First-principles data

compound, space group, case, method, result
TcP, Pnma, -, DFT-r2SCAN, bulk modulus 235 GPa
AlTiO3, Cc, -, r2SCAN+U, shear modulus 103 GPa; Young's modulus 266 GPa
Li3NiFeSc3O8, C222, -, r2SCAN+U, formation energy -2.81 eV/atom
MgZn2S3, Cmc2_1, (100) surface, DFT-r2SCAN, adsorption energy of whole H2 in r2SCAN -0.06 eV
Ge2VO6, P4_2/mnm, -, r2SCAN+U, volume 9.5 Å³/atom
CsSnTe2, C2/m, -, r2SCAN+rVV10, bulk modulus 13 GPa
ScZn2, P6/mmm, -, DFT-r2SCAN, shear modulus 59 GPa; Young's modulus 145 GPa
K2La5In2Te6, P-3m1, -, DFT-PBEsol, volume 34.4 Å³/atom